First-principles data

We ran PBEsol on HSE06 geometries on a tantalum interstitial (Ta_i) in monoclinic hafnium dioxide (charge -2, spin 1/2, about C1 symmetry, nucleus: Ta with 5 O at 2.12 to 2.22 Å and 3 Hf at 2.56 to 2.84 Å, part of the defect and with the most spin) (remark: this charge is never the stable one) and found that its atomic spin population (Voronoi partitioning) is 0.423 electrons.